Computed values

bare Rh(111), intact adsorbed SiHCl3, coverage 1.01 per nm² / r2SCAN on r2SCAN+rVV10 geometries (remark: at best metastable, as a reacted form is lower) / work function with the adsorbate: 4.08 eV
pristine CoSi2(111) terminated by a complete Si–Co–Si triple layer, reacted InMe3 (split into CH3In (on Co and Si), CH3 (on Co and Si) and CH3 (on Si)), adsorption density 0.91 nm⁻² / r2SCAN on r2SCAN+rVV10 geometries (remark: other products may be lower) / work function with the adsorbate: 4.34 eV